DFT results

crystal, symmetry, case, theory, ionisation energy [eV]
(010)-oriented monoclinic AlBN₂ surface, Pc, 11.3 Å thin film, HSE06, 5.65